compound  functional  remark  result
Ag3Sb/4H-SiC(000-1) Schottky contact  r²SCAN with HSE06 band edges  this method failed its lab check  electron barrier 2.84 eV; hole barrier 0.30 eV
cubic Fe(110)/β-WP2(010) interface  r²SCAN+rVV10  -  work of separation 3.15 J/m²; shortest distance across 2.12 Å; contact potential -0.03 eV
Gd/GaN(0001) Schottky contact  r²SCAN with HSE06 band edges  this method failed its lab check; 4f levels left out  electron barrier 1.19 eV; hole barrier 1.97 eV
monoclinic Ir4Si5(001)/γ′-Cu3Al(001) interface  r²SCAN+rVV10  -  work of separation 2.88 J/m²; shortest distance across 2.26 Å; contact potential 0.23 eV
SiO2 covered by Sn  r2SCAN meta-GGA  a learned potential made the glass  effective work function 4.128 eV; work function of the parted electrode 4.244 eV; unrelaxed work of separation 0.037 J/m²
InAs1−xPx (x = 0.4375)–InP heterointerface, (110) orientation, at the in-plane lattice constant of InP  HSE06 + spin-orbit coupling  -  electron barrier from the first layer into the second 0.208 eV; hole barrier from the first layer into the second 0.385 eV; theoretical first layer's gap 0.791 eV; theoretical second layer's gap 1.384 eV
tetragonal zirconia-type HfO2(101) with a Ca(111) overlayer  r²SCAN+rVV10  -  spacing 2.05 Å
F-43m GaAs(110) on I-42d MgSiAs2(110), fit 2  HSE06 hybrid DFT  this method missed its lab check  valence offset (film less substrate) 0.51 eV; conduction offset (film less substrate) 0.09 eV
P-31c Ti6O(10-11) on I-4 ZnGa2S4(100)  r²SCAN+rVV10 with HSE06 band edges  this method failed a lab check: a barrier's change between two metals on one substrate  electron barrier 1.04 eV; hole barrier 2.53 eV
tetragonal Hf2Si(211) on top of cubic GaN(110)  r²SCAN+rVV10 with HSE06 band edges  this method failed a lab check: a barrier's change between two metals on one substrate  electron barrier 0.60 eV; hole barrier 2.41 eV
amorphous Y0.7Ta0.3O1.8 on 4H-SiC  r²SCAN with hybrid band edges  a learned potential made the glass  hole barrier 2.454 eV
tetragonal MoSi2(001)/tetragonal Ba3SiO5(001) interface  r²SCAN+rVV10  this method failed a lab check: work of separation  work of separation 1.51 J/m²